Computed values

- InP (F-43m) with B on 1.56% of the In sites (3.1×10²⁰ cm⁻³), periodic array of neutral dopants, at the undoped r2SCAN+rVV10 lattice, no spin-orbit coupling: TASK on r²SCAN geometries (remark: not checked against measurements) E_V(doped) − E_V(undoped) with the host cores aligned 0.001 eV, Bloch character retained by the valence band edge 98 %, B character at the top of the valence band 0.1 %, host-core-aligned shift of the conduction band minimum (CBM) with doping -0.137 eV, unfolded spectral weight of the conduction band minimum 83 %, B character at the bottom of the conduction band 2.9 %